Simulation summary

When a neutral missing selenium atom (site 2 of 3) in Al₂Se₃ (aluminum selenide) (Cc) (30-atom cell, Al-rich) is calculated with rSCAN (remark: doubtful: it includes the strain energy of another functional's geometry), the formation energy is 2.04 eV.
We ran DFT (PBE) on a neutral copper-on-aluminum antisite defect in Al₂CuAgO₄ (P6̄m2) (32-atom cell, from the pure elements) and found that its formation energy is 6.48 eV.
When a Cd₂ZnSe₂Te(112̄0) slab (P3m1) (6.6 Å film) is calculated with MACE-MPA-0 (machine-learned potential), the surface energy is 0.26 J/m^2.
When Cu2InAlO4 (P-3m1) is calculated with r2SCAN+rVV10 (remark: doubtful: it includes the strain energy of another functional's geometry), the enthalpy of formation is -1.73 eV/atom.